{"formula": "NbCa2O4 (011) surface", "sg": "Pbam, no. 55", "xc": "r2SCAN meta-GGA", "surface energy [J/m²]": 1.0}
{"formula": "Fe2MnGe2 (210) surface", "sg": "Pmma, no. 51", "xc": "r2SCAN meta-GGA", "surface energy [J/m²]": 1.5}
{"formula": "Ga3CuAs2Se2 (001) surface", "sg": "P-4m2, no. 115", "xc": "r2SCAN meta-GGA", "surface energy [J/m²]": 0.3}
{"formula": "PtSnO4", "sg": "I41md", "case": "(100) surface", "xc": "r2SCAN meta-GGA", "surface energy [J/m²]": 1.5}
{"formula": "Sc3CBi (310) surface", "sg": "Pm-3m, no. 221", "xc": "r2SCAN meta-GGA", "surface energy [J/m²]": 1.2}
{"formula": "Y2Ga", "sg": "Pnma", "case": "(001) surface", "xc": "r2SCAN+rVV10", "surface energy [J/m²]": 1.3}
{"formula": "ZnZr2 (110) surface", "sg": "I4/mmm, no. 139", "xc": "r2SCAN+rVV10", "surface energy [J/m²]": 1.9}
{"formula": "pyrochlore Zr2Ce2O7 (211) surface", "xc": "r2SCAN meta-GGA", "surface energy [J/m²]": 1.6}
{"formula": "Sn2HgMgAs4 (100) surface", "sg": "I-4, no. 82", "xc": "r2SCAN+rVV10", "remark": "perhaps lowered by a distortion", "surface energy [J/m²]": 0.7}
{"formula": "AlNa3F6 (10-2) surface", "sg": "P21/c, no. 14", "xc": "r2SCAN+rVV10", "remark": "may be polar", "surface energy [J/m²]": 1.3}
{"formula": "Cu2SiTe2Se", "sg": "Cc", "case": "(110) surface", "xc": "r2SCAN+rVV10", "surface energy [J/m²]": 0.5}
{"formula": "PtRhMn6 (110) surface", "sg": "P4/mmm, no. 123", "xc": "r2SCAN meta-GGA", "surface energy [J/m²]": 1.9}
{"formula": "hemimorphite (Zn4Si2O7(OH)2·H2O)", "case": "(110) surface plane", "xc": "r2SCAN meta-GGA", "surface energy [J/m²]": 0.6}
{"formula": "NiCaAs2O7 (010) surface", "sg": "P21/c, no. 14", "xc": "r2SCAN+U", "surface energy [J/m²]": 0.8}
{"formula": "Tl3NaTe2 (20-1) surface", "sg": "C2/m, no. 12", "xc": "r2SCAN+rVV10", "remark": "perhaps lowered by a distortion", "surface energy [J/m²]": 0.2}
{"formula": "SnMg (201) surface", "sg": "P4/mmm, no. 123", "xc": "r2SCAN meta-GGA", "surface energy [J/m²]": 0.5}
{"formula": "NdCd6", "sg": "P4/mmm", "case": "(100) surface", "xc": "r2SCAN meta-GGA", "surface energy [J/m²]": 0.7}
{"formula": "V6TiGe (211) surface", "sg": "Pm-3, no. 200", "xc": "r2SCAN meta-GGA", "surface energy [J/m²]": 2.5}
{"formula": "Ti3HfC4 (100) surface", "sg": "Pm-3m, no. 221", "xc": "r2SCAN meta-GGA", "surface energy [J/m²]": 1.8}
{"formula": "AlIn3O6 (111) surface", "sg": "Ia-3, no. 206", "xc": "r2SCAN meta-GGA", "surface energy [J/m²]": 1.0}
{"formula": "Ga7InAs8 (110) surface", "sg": "F-43m, no. 216", "xc": "r2SCAN meta-GGA", "surface energy [J/m²]": 0.7}
{"formula": "Mo3Y2Ge4 (110) surface", "sg": "P21/c, no. 14", "xc": "r2SCAN meta-GGA", "surface energy [J/m²]": 1.7}
{"formula": "NiTaO4", "sg": "P2/c", "case": "(11-1) surface", "xc": "r2SCAN meta-GGA", "surface energy [J/m²]": 1.3}
{"formula": "Ta2Bi2CaO9 (511) surface", "sg": "Cmc21, no. 36", "xc": "r2SCAN meta-GGA", "surface energy [J/m²]": 1.1}